DFT results

According to GGA-PBEsol, Sn3SeTe2 (P-3m1) (-1.5% biaxial strain in the (0001) plane) has a cell length a of 4.308 Å, a c of 10.82 Å, a ρ of 6.590 g/cm3, an avg. NN distance rNN of 3.051 Å, a shortest Te nearest-neighbour distance of 3.118 Å and a first-shell Te bond distance (max.) of 3.121 Å.